Computed values

* SnCl₂ (stannous chloride) in Pmn2₁, no. 31: r²SCAN+rVV10 density 4.06 g/cm3, energy relative to the most stable decomposition products 26 meV/atom, crystal binding energy relative to isolated atoms 3.22 eV/atom; vs observed: SnCl2 (Pnma): cohesive energy = 870.6 kJ/mol (atomisation enthalpy at 298 K); SnCl2 (orthorhombic, Pnma): density = 3.9 g/cm³
* Sr3SiO in Pnma: r2SCAN density 3.97 g/cm3, energy relative to the most stable decomposition products -19 meV/atom, crystal binding energy relative to isolated atoms 4.07 eV/atom
* Cs₃Zn₈Sb₄As₄ in P4/mmm, no. 123: r²SCAN+rVV10 density 5.27 g/cm3, energy relative to the most stable decomposition products 40 meV/atom, crystal binding energy relative to isolated atoms 2.39 eV/atom, total density of states (TDOS) at EF 0.18 per eV per atom
* Li₄AsI in I4₁/amd, no. 141, no spin: r2SCAN density 2.96 g/cm3, crystal binding energy relative to isolated atoms 2.71 eV/atom
* LiPaO₃ in P6₃/mmc, no. 194: r2SCAN density 7.96 g/cm3, crystal binding energy relative to isolated atoms 6.66 eV/atom
* Li2BeH4 in F-43m: r2SCAN density 0.63 g/cm3, crystal binding energy relative to isolated atoms 2.47 eV/atom
* TaNF in I4/mmm: r2SCAN density 8.76 g/cm3, total density of states (TDOS) at EF 0.41 per eV per atom
* FeCrBr₄ in Fdd2, no. 43: r²SCAN+U+rVV10 density 4.63 g/cm3, energy relative to the most stable decomposition products 44 meV/atom